Computed values

r2SCAN gives MgZrTc4 (P63mc) a shear modulus μ of 49 GPa and an elastic modulus of 136 GPa.

r2SCAN+rVV10 gives TlYTe4 (P4/mcc) a shear modulus μ of 24 GPa and an elastic modulus of 59 GPa.

Meep, on r2SCAN+rVV10 gives YTh2Sn2S3 (I4/mmm) an image contrast of the mask's dense lines of 96.3 % and a reticle-induced offset in best focus between two pitches of 5.9 nm.

r2SCAN, calibrated predicts that Fe7Ru2Si9 (P-3m1) (element: Fe) has a ⁵⁷Fe Mössbauer isomer shift δ of 0.24 mm/s.

r2SCAN+rVV10 gives MgCd5As4 (I41/a) (temperature: 300) a lattice thermal conductivity along [001] at 300 K obtained by solving the BTE with r2SCAN force constants of 0.45 W/(m·K).

r2SCAN gives cesium metagermanate (C2/m) an optical dielectric constant calculated with r2SCAN of 2.83.

r2SCAN+rVV10 gives tungsten diselenide (P63mc) a shear modulus μ of 37 GPa and an elastic modulus of 89 GPa. In experiments on WSe2 (P63/mmc), the Young's modulus is 258.6 GPa (monolayer).

Meep, on r2SCAN+U with the gap of HSE06 gives NiPtRhIrO6 (R3) a polarization extinction ratio (PER) of the wire grid at 365 nm of 32.7 dB and a pass-axis transmittance of the wire grid at 365 nm of 64 %.